formula; case; method; remark; Si 2p3/2 chemical shift referenced to the silicon atom bonded to 4 Cl in the free SiCl₄ molecule [eV]; initial-state contribution to the silicon 2p3/2 chemical shift from silicon with 4 bonded chlorine neighbours in SiCl₄ vapour [eV]; final-state term of ΔBE(Si 2p3/2) vs. gas-phase SiCl₄ (reference Si bonded to 4 Cl) [eV]
bare α-Al₂O₃ (0001) substrate; Si atom (bonded to 4 Cl) of intact adsorbed SiCl4, adsorbed at a surface density of 0.73 × 10¹⁴ per cm²; r2SCAN ΔSCF on r2SCAN+rVV10 geometries; "not checked against measurements; at best metastable, as a reacted form is lower"; -0.32; 0.63; -0.95